First-principles data

compound; space group; case; theory; result
orthorhombic SiS₂; Ibam, no. 72; uniaxial strain ∥ [100]: +3%, transverse dimensions constant; HSE06+D3; minimum optical phonon frequency ω_min at the Γ point (imaginary modes negative) 54.81 cm⁻¹
gamma-MoC; P6̄m2, no. 187; ε_biax = +3% in the (101̄0) plane, all other strains zero; hybrid DFT (HSE06); minimum optical phonon frequency ω_min at the Γ point (imaginary modes negative) 420.6 cm⁻¹
TiRu3; Pm-3m; -; hybrid DFT (HSE06); minimum optical phonon frequency ω_min at the Γ point (imaginary modes negative) 115.0 cm⁻¹
tetragonal Sr₂ScSbO₆; I4/m, no. 87; -; MACE-MPA-0 (machine-learned potential); minimum optical phonon frequency ω_min at the Γ point (imaginary modes negative) -59.88 cm⁻¹
orthorhombic Nb₅Pd; Cmmm, no. 65; ε_biax = +2% in the (010) plane, all other strains zero; DFT-PBEsol; minimum optical phonon frequency ω_min at the Γ point (imaginary modes negative) 97.35 cm⁻¹
hexagonal Y₂AgAuTe; P6̄m2, no. 187; -; DFT (r2SCAN); minimum optical phonon frequency ω_min at the Γ point (imaginary modes negative) 46.38 cm⁻¹
VS2; R-3m; +1.6% biaxial strain in the (0001) plane, other dimensions held; rVV10; minimum optical phonon frequency ω_min at the Γ point (imaginary modes negative) 151.9 cm⁻¹
NaIBr6; R-3; -; hybrid DFT (HSE06); minimum optical phonon frequency ω_min at the Γ point (imaginary modes negative) 41.28 cm⁻¹
γ′-TaCo₃; -; (001) plane strained biaxially by +1.5%; DFT-PBEsol; minimum optical phonon frequency ω_min at the Γ point (imaginary modes negative) 164.1 cm⁻¹
tetragonal La₂O₂Te; I4/mmm, no. 139; +0.75% strain applied along the [110] axis; DFT (r2SCAN); "minimum optical phonon frequency ω_min at the Γ point (imaginary modes negative) 69.75 cm⁻¹; κl,avg (300 K) 8.081 W/m·K; lattice thermal conductivity perpendicular to the c axis at 300 K 10.01 W/m·K; κph ∥ c at 300 K 4.232 W/m·K; directionally averaged lattice thermal conductivity at 300 K without isotope scattering 8.290 W/m·K"
hexagonal BaZnGe; P6₃/mmc, no. 194; (0001) plane strained biaxially by +2.4%; DFT (r2SCAN); minimum optical phonon frequency ω_min at the Γ point (imaginary modes negative) 64.75 cm⁻¹
trigonal InAlN₂; P3m1, no. 156; 6 GPa; DFT-PBEsol; "minimum optical phonon frequency ω_min at the Γ point (imaginary modes negative) 137.2 cm⁻¹; κl,avg (300 K) 102.3 W/m·K; lattice thermal conductivity perpendicular to the c axis at 300 K 113.5 W/m·K; directionally averaged lattice thermal conductivity at 300 K without isotope scattering 103.5 W/m·K"
hexagonal BaHOI; P6₃mc, no. 186; -; DFT (r2SCAN); "minimum optical phonon frequency ω_min at the Γ point (imaginary modes negative) 17.93 cm⁻¹; average ε∞ 3.184; static refractive index n(0) averaged over directions 1.784; refractive index difference ne − no 0.023"
Pb3Sn3S4Se2; P3m1; -1% uniaxial strain along [0001]; PET-OMat-S (machine-learned potential); minimum optical phonon frequency ω_min at the Γ point (imaginary modes negative) -25.52 cm⁻¹
monoclinic CsBeBrCl₂; Cc, no. 9; +2.4% strain applied along the [100] axis; r2SCAN+D3(BJ); "minimum optical phonon frequency ω_min at the Γ point (imaginary modes negative) 36.35 cm⁻¹; average ε∞ 2.654; static refractive index n(0) averaged over directions 1.629"
rhombohedral RbHS; R3m, no. 160; 3 GPa; DFT (r2SCAN); "minimum optical phonon frequency ω_min at the Γ point (imaginary modes negative) 109.5 cm⁻¹; average ε∞ 2.957; static refractive index n(0) averaged over directions 1.720; refractive index difference ne − no -0.064"
rhombohedral MgHg₃SeTe₃; R3m, no. 160; constrained to the MgCd₃SeTe₃ lattice; DFT (r2SCAN); minimum optical phonon frequency ω_min at the Γ point (imaginary modes negative) 17.54 cm⁻¹
C2Cl4S2; P21/c; at 3 GPa; PET-OMat-S+D3(BJ) (machine-learned potential); minimum optical phonon frequency ω_min at the Γ point (imaginary modes negative) 43.43 cm⁻¹
trigonal Ca₃N₂; P3̄m1, no. 164; (101̄0) plane strained biaxially by +1.2%; DFT (r2SCAN); minimum optical phonon frequency ω_min at the Γ point (imaginary modes negative) 117.9 cm⁻¹
tetragonal Cs₂SrMgI₂Br₄; I4/mmm, no. 139; constrained to the Cs₂CaMgI₂Br₄ lattice; DFT (r2SCAN); "minimum optical phonon frequency ω_min at the Γ point (imaginary modes negative) -32.71 cm⁻¹; average ε∞ 3.140; static refractive index n(0) averaged over directions 1.772; refractive index difference ne − no 0.029"
trigonal MgCd₃S₃Se; P3m1, no. 156; ε_biax = +2.4% in the (0001) plane, all other strains zero; DFT-PBEsol; minimum optical phonon frequency ω_min at the Γ point (imaginary modes negative) 33.85 cm⁻¹
tetragonal BaFe₂C₂; I4/mmm, no. 139; (001) plane strained biaxially by +3%; DFT (r2SCAN); minimum optical phonon frequency ω_min at the Γ point (imaginary modes negative) 85.36 cm⁻¹
InGa3As2Sb2; R3m; +1.5% biaxial strain in the (11-20) plane; DFT (r2SCAN); minimum optical phonon frequency ω_min at the Γ point (imaginary modes negative) 33.97 cm⁻¹
MgHf2In; Fm-3m; -; DFT-PBEsol; minimum optical phonon frequency ω_min at the Γ point (imaginary modes negative) 100.0 cm⁻¹